DFT results

We ran GGA-PBEsol on the (100) face of TlSe-type In0.5Ga0.5Se (film thickness 12.2 Å) and found that its calculated band gap is 0.00 eV.

We ran HSE on the (010) face of AuScBaSe3 (P21/m, no. 11) (film thickness 10.2 Å) and found that its calculated band gap is 1.84 eV.